r2SCAN ΔSCF on r2SCAN+rVV10 geometries gives a surface Ru atom (bonded to 6 Al and 4 Ru, and to Cl of the adsorbate; 0.1 Å above the adsorbate-free surface's top heavy atom; one of 2 alike) beside intact adsorbed SOCl2 on bare RuAl(110) (coverage 1.00 per nm²) (remark: its lab check passed, but had no case like this; partly dissociated, with a bond stretched by over 18%; at best metastable, as a reacted form is lower) a ΔEB(Ru 3d5/2) relative to the substrate line of 0.09 eV, an initial-state contribution to the substrate-referenced ruthenium 3d5/2 binding-energy shift of 0.21 eV and a Ru 3d5/2 final-state shift vs. the substrate line of -0.12 eV.